Within DFT-LDA, Sc3Ti3W2Zn4 [I4/mmm] (remark: doubtful: it includes the strain energy of another functional's geometry) is found to have an energy of mixing ΔE_mix (reference states: Ti3WZn2 and Sc3WZn2, both in space group P4/mmm) of 27.94 meV per atom.